Calculated properties

C13H13N3OS in P21; r²SCAN+rVV10; mean Bader basin volume V_Bader of C: 9.8 Å3; mean Bader basin volume V_Bader of H: 5.4 Å3; mean Bader basin volume V_Bader of O: 17.9 Å3; mean Bader basin volume V_Bader of N: 12.7 Å3; mean Bader basin volume V_Bader of S: 31.7 Å3